First-principles data

r²SCAN + one-dimensional multiphonon theory with HSE06 coupling run on 4H-SiC (P6₃mc), vacancy–B complex (VSi–BC), at the hexagonal Si site and the quasi-cubic C site, total magnetic moment 1 μB (charge 0) and 2 μB (charge -1), metastable state of charge 0 (remark: the same atoms are lower as another defect; may be a broken-symmetry spin state; other routes probably dominate; such values missed their lab check badly, and real capture can be far faster) finished: direct multiphonon capture cross-section at 300 K (hole capture at charge -1) = 4.8e-15 cm²
ωB97X-D3(BJ) run on transition state of the gas-phase ligand exchange Sc(MeCp)3 + Al(CH3)3 → Sc(MeCp)2(CH3) + Al(MeCp)(CH3)2, S = 0 pathway, step 1 of 2 finished: magnitude of the imaginary frequency = 89 cm-1, total Hirshfeld charge on the first reactant's atoms = 0.13 e
PBEsol run on polar Pca2₁ phase of HfO₂ with 6.25 cat.% Nd and compensating vacancies on 1.56% of O sites, epitaxially strained to the (111) plane of the polar phase at -2% biaxial strain, in its own lowest-energy orientation, single Hf₃₀Nd₂O₆₃ SQS (remark: not checked against measurements) finished: shortest edge of the pseudocubic cell = 5.028 Å, middle edge of the pseudocubic cell = 5.062 Å, longest edge of the pseudocubic cell = 5.208 Å
r²SCAN ΔSCF on r²SCAN+rVV10 geometries run on pristine (1̄11) facet of m-ZrO₂, Zr atom (bonded to 3 N, H and 5 C, and to O of the surface) of intact adsorbed ZrCp(NMe2)3, 0.75 nm⁻² coverage (remark: its lab check passed, but had no case like this; less sure for a transition metal in a compound) finished: core-level Zr 3d5/2 binding-energy shift (relative to the substrate's own line) = 0.11 eV, initial-state part of the Zr 3d5/2 shift (relative to the substrate's own line) = 0.54 eV, final-state (screening) part of the Zr 3d5/2 shift (relative to the substrate's own line) = -0.43 eV
PBEsol on r²SCAN geometries run on AlTi₂N (P6₃/mmc), Be diffusing by the vacancy mechanism, substitutional on the Al site, paired with V_Al (remark: not checked against measurements; activation energies built on it missed their lab check) finished: migration barrier (within the (001) plane) = 0.79 eV, top of the highest hop in which the guest moves (above the lowest guest-vacancy pair) = 0.73 eV
r²SCAN ΔSCF on r²SCAN+rVV10 geometries run on Rh(111) (clean surface), Pt atom (in C8H13Pt; bonded to 7 C) of the adsorbed product of the step Pt(MeCp)Me3 → Pt(MeCp)Me2* + Me*, 1.01 nm⁻² coverage (remark: its lab check passed, but had no case like this; its calibration, in a metal, may not carry over; the product may have lower forms; a charge-transfer final state, so the main line may lie higher; about the mean of a spin-split line; less sure for a transition metal in a compound) finished: core-level Pt 4f7/2 binding energy (from the Fermi level, calibrated to one measured line) = 71.65 eV
HSE06 ΔSCF on r²SCAN geometries run on amorphous 2:1:3 indium-gallium-zinc oxide, metal with a share of the trapped electrons at interstitial H (charge -1; with two electrons trapped on metals) (remark: not checked against measurements; a learned potential made the glass; without the cell's charged background, about 0.2 eV higher per unit of positive charge; some sites may ionize in a larger cell; most sites include a lasting rearrangement of the glass; most sites are probably less stable than at charge +1) finished: core-level Ga 2p binding-energy shift (relative to its element's mean in the defect-free film, mean over 5 sites where that is Ga) = -0.44 eV, core-level Ga 2p binding-energy shift (relative to its element's mean in the defect-free film, lowest of 5 sites where that is Ga) = -0.82 eV, core-level Ga 2p binding-energy shift (relative to its element's mean in the defect-free film, highest of 5 sites where that is Ga) = -0.25 eV
ωB97X-D3(BJ) run on gaseous MoO2(CH3C(O)O)Cl finished: dipole moment = 5.02 D
PBEsol on HSE06 geometries run on w-AlN, B–B complex (BAl–BAl), charge -1, spin 1/2, about C1 symmetry, nucleus: Al with 4 N at 1.89 to 1.94 Å, 2.47 Å from the atom with the most spin (remark: this charge is never the stable one) finished: quadrupole coupling eQVzz/h of ²⁷Al = -1.99 MHz, net spin on the atom (in its Voronoi cell) = 0.069 electrons
rev-vdW-DF2 run on loss of one N atom from adsorbed N₂O to the Mo(110) surface, leaving NO* and N*, at a (CH₃)₃CN precoverage of 2.9 per nm², lateral cell area: 1.75 nm² (remark: not checked against measurements; an adsorbed state may be short-lived; it may split as it lands) finished: reaction energy (each species adsorbed separately) = -2.59 eV
r²SCAN+rVV10//rev-vdW-DF2 run on the reaction CH3OH* → CH3* + OH* on Ru(0001) precovered with 5.9 CH3 per nm², 1.02 nm² cell (remark: the same calculation in rev-vdW-DF2 missed its lab check on clean surfaces' barriers) finished: activation barrier from the adsorbed reactant = 1.66 eV, reverse activation barrier from the separately adsorbed products = 2.37 eV, energy of the transition state relative to the gas-phase reactant = 1.09 eV, energy of the transition state less that on the clean surface, both relative to the gas = 0.18 eV
HISS run on near-interfacial interstitial C in a stack of nitrided SiO₂ on the polar faces of 4H-SiC, 5.6 Å into the amorphous SiO2 from interface 2, the C face, (000-1), of 4H-SiC against nitrided SiO2, bonded to 2 O + 1 Si at charge +2, bonded to 1 O + 2 Si at charge -2 (remark: one site in one model; includes a wider rearrangement of the stack; its rebonding leaves an atom further out short of a bond; involves a charge that breaks a bond of the interface's own; the defect moves or rebonds away from this site; not converged with the cell's size; the same calculation in HSE06 missed its lab check) finished: transition level above valence band of 4H-SiC (0/-1) = 2.98 eV, transition level above valence band of 4H-SiC (-1/-2) = 3.33 eV
HSE06-D3(BJ)//r²SCAN+rVV10 run on HfF₄ (1̄11), reaction Hf* + F* + H(Me2amd)(g) → Hf(Me2amd)* + HF(g) (Me2amd = N,N'-dimethylacetamidinate) at a top Hf atom (originally bonded to 6 F), A = 1.78 nm² per surface cell (remark: not checked against measurements) finished: reaction energy of the ligand's uptake = -0.64 eV
r²SCAN+rVV10 run on Hf₀.₅Zr₀.₅O₂:(Y,Mo) in the polar Pca2₁ phase, on 12.5% and 6.25% of cation sites respectively, relaxed lattice parameters and positions (zero stress), one Hf₁₃Zr₁₃Y₄Mo₂O₆₄ SQS, no configurational averaging (remark: not checked against measurements) finished: Hill bulk modulus = 186 GPa, Hill shear modulus = 97 GPa
PBEsol on HSE06+D3(BJ) geometries run on a-HfO₂-coated WS₂ monolayer, O vacancy (charge 0; 3.2 Å into the amorphous HfO2 from the interface; nearest its centre are Hf at 1.9 Å, Hf at 1.9 Å and Hf at 2.4 Å) in a stack (remark: atoms' shifts narrowly missed their lab check; one small model of the interface) finished: initial-state O 1s binding-energy shift caused by the defect (one atom 2.8 Å from the defect's centre) = 0.11 eV, initial-state O 1s binding-energy shift caused by the defect (mean over 2 atoms 2.9 Å from the defect's centre) = 0.11 eV, initial-state Hf 4f binding-energy shift caused by the defect (one atom 3.1 Å from the defect's centre) = 0.04 eV, initial-state O 1s binding-energy shift caused by the defect (one atom 3.1 Å from the defect's centre) = 0.11 eV, initial-state O 1s binding-energy shift caused by the defect (one atom 3.2 Å from the defect's centre) = 0.07 eV, initial-state O 1s binding-energy shift caused by the defect (mean over 3 atoms 3.3 Å from the defect's centre) = 0.06 eV
r²SCAN+rVV10 run on amorphous HfO2 with 6.7 F per nm², ligand transfer F* + GaCl3 → Cl* + GaFCl2, which hands Cl to a top Hf atom (originally bonded to 5 F and 1 O), 1.19 nm² cell (remark: not checked against measurements; one patch of a glass that a learned potential made; the surface is metastable, as it has a lower form) finished: energy of the most strongly bound state found (relative to the separated reactants) = -1.80 eV, reaction energy (from the most strongly bound state found to the separated products) = 2.39 eV
LAK ΔSCF on r²SCAN geometries run on monoclinic HfO₂(010) slab contacted on both sides by TiN(001), with a surplus of 7.5 O atoms nm⁻², N atom (bonded to 1 N at 1.40 Å and 3 Ti at 2.01 to 2.07 Å; 2.6 Å from the defect's centre; in the electrode's outer plane) at interstitial O (0.3 Å into the electrode from the electrode's outer plane) in a stack (remark: atoms' shifts narrowly missed their lab check; one small model of the interface; includes a wider rearrangement of the stack; atoms move off their sites) finished: core-level N 1s binding energy (from the Fermi level, calibrated to one measured line) = 397.49 eV, core-level N 1s binding-energy shift (relative to the mean line inside the electrode without the defect) = 0.50 eV
PBEsol run on alpha-cristobalite SiO₂ (101) surface carrying 4.9 × 10¹⁴ single silanols/cm², band of the bend of CH bonded to two C and Hf (the 6th highest in wavenumber of 6 such; 6 modes per cell) at the reacting site before the step O-Hf(C5H5)2Cl* + H2O → O-Hf(C5H5)2(OH)* + HCl (earlier: HfCp2Cl2 binds at O-H and loses Cl as HCl), A_cell = 1.6 nm² (remark: not checked against measurements) finished: infrared intensity (per cell, field normal to the surface) = 45 km/mol
PBEsol run on Si(100)-(2×1), with one H on each dimer atom, band of the C-C stretch of CH2 bonded to C and Si (mixed with the rock of CH3 bonded to C; wag of CH2 bonded to C and Si; the higher in wavenumber of 2 such; one mode per cell) at the reacting site after the step Si-H* + Si(nPr)Cl3 → Si-Si(nPr)Cl2* + HCl, 1.2 nm² cell (remark: not checked against measurements; the product may have lower forms; rough, from few k-points) finished: infrared intensity (per cell, summed over both in-plane directions) = 32 km/mol
rev-vdW-DF2//r²SCAN+rVV10 run on hexafluorobutadiene adsorbed on fluorinated rutile TiO2(110), with 5.2 terminal F and 5.2 bridging F per nm², coverage 0.87 per nm², intact (remark: not checked against measurements; the gap nearly closes, so it's sensitive to the cell and method; depends on the slab's thickness; the surface is metastable, as it has a lower form) finished: adsorption energy (negative if bound) = -0.39 eV
r2SCAN run on a-InGaO (In:Ga = 3:1), O atom (bonded to 1 In and 2 Ga; 2.85 Å from the defect) at an O vacancy holding two H (charge +2; as one H on metal and a hydroxyl; the missing O was bonded to 2 In and 2 Ga; nearest metals Ga at 1.8 Å, In at 2.4 Å, Ga at 2.4 Å, In at 2.4 Å and Ga at 3.4 Å) (remark: such values missed their lab check; a learned potential made the glass) finished: quadrupole coupling C_Q of ¹⁷O = 3.39 MHz, field-gradient asymmetry η = 0.35
HSE06 run on diamond (C), substitutional In (InC), charge 0, spin 1/2, about C3v symmetry, nucleus: C with 4 C at 1.49 to 1.56 Å, 1.49 Å from the atom with the most spin, mean of 3 alike finished: isotropic ¹³C hyperfine coupling a = -17.5 MHz, axial ¹³C hyperfine coupling b (A∥ = a + 2b) = 2.32 MHz, net spin on the atom (in its Voronoi cell) = 0.006 electrons, net s spin on the atom (in its PAW sphere) = -0.002 electrons, net p spin on the atom (in its PAW sphere) = -0.002 electrons
HSE06 run on luzonite Ga₀.₇₅Al₀.₂₅As, Mg in an interstitial position (Mgᵢ), chemically ordered alloy (remark: a further charge may be stable; a lower state may be missing; this method missed its lab check) finished: highest stable charge = 2 e
rev-vdW-DF2 run on Si2Cl6 adsorbed on Si-terminated PtSi(011) (axes b < a < c) precovered with 17.7 Pt per nm², 1.58 nm² cell (remark: this method missed its lab check on clean surfaces) finished: adsorption energy (negative if bound) = -0.77 eV
r2SCAN run on β-Ga₂O₃, Zr–Be complex (ZrGa–BeGa), net charge 0, at one Ga lattice position having 4 O atoms 1.84 to 1.87 Å away and another having 6 O atoms 1.94 to 2.08 Å away finished: Bader charge of O (one atom 1.0 Å from the defect's centre) = -1.37 e, Bader charge of O (one atom 1.9 Å from the defect's centre) = -1.40 e, Bader charge of O (mean over 2 atoms 2.5 Å from the defect's centre) = -1.31 e, Bader charge of Ga (one atom 2.7 Å from the defect's centre) = 1.90 e, Bader charge of Ga (one atom 2.8 Å from the defect's centre) = 1.99 e, Bader charge of O (one atom 2.8 Å from the defect's centre) = -1.40 e
rev-vdW-DF2 run on AlI adsorbed on the Al-terminated Al₃Ta(110) surface precovered with 17.2 Al atoms/nm², lateral cell area: 1.4 nm² finished: shortest bond from adsorbate Al to surface Al = 2.69 Å, Al-I bond length within the adsorbate = 2.53 Å
HSE06 run on a Si vacancy near the interface of SiO2 on Si(001) (model 2), 2.7 Å into the Si from interface 1 (remark: one site in one model; includes a wider rearrangement of the stack; this method missed its lab check) finished: transition level above valence band of Si (+1/0) = 0.08 eV, transition level above valence band of Si (0/-1) = 0.64 eV
PBEsol run on a 5-atom Fe cluster on monolayer MoSe2, unreacted with the surface (remark: the same calculation in r2SCAN+rVV10 missed its lab check; the flat form isn't level) finished: energy of the heaped or upright form less the flat-lying form = 0.04 eV
RPBE//r²SCAN+rVV10 run on hydroxylated (110) face of rutile SnO₂ with 4.7 terminal OH and 4.7 bridging OH per nm², reaction O-ZnCl* + H2O → O-Zn(OH)* + HCl (co-reactant's ligand exchange; following O-H* + ZnCl2 → O-ZnCl* + HCl; the grafted Zn is bonded to one O and one OH of the surface), lateral cell area of 1.29 nm² (remark: not checked against measurements; other bonds change too; sensitive to the slab's thickness) finished: reaction energy (from the separated reactants to the separated products) = 0.98 eV
LAK on r²SCAN geometries run on a-GaZnO (Ga:Zn = 5:1), O atom (bonded to 3 Ga; 3.32 Å from the defect) at interstitial H (charge -1; as a hydroxyl; nearest metals Ga at 2.2 Å, Zn at 2.5 Å, Ga at 2.5 Å, Ga at 2.7 Å and Ga at 3.1 Å) (remark: such values missed their lab check; a learned potential made the glass; metals trap two of the electrons; includes a lasting rearrangement of the glass) finished: quadrupole coupling C_Q of ¹⁷O = 5.35 MHz
RPBE//rev-vdW-DF2 run on atomic I adsorbed on Si-terminated CoSi2(111) precovered with 1.3 iPr-amd per nm², 1.49 nm² cell, iPr-amd: N,N'-diisopropylacetamidinate (remark: the same calculation in rev-vdW-DF2 missed its lab check on clean surfaces) finished: adsorption energy (negative if bound) = -1.77 eV
HSE06 run on zinc-blende GaAs (F-43m), O on As's site next to S on As's site, charge +1, spin 1/2, about Cs symmetry, nucleus: As with 4 Ga at 2.45 to 2.47 Å, 10.12 Å from the atom with the most spin (remark: this charge is never the stable one; rough, as it's sensitive to the k-mesh) finished: quadrupole coupling eQVzz/h of ⁷⁵As = -8.98 MHz, field-gradient asymmetry η = 0.21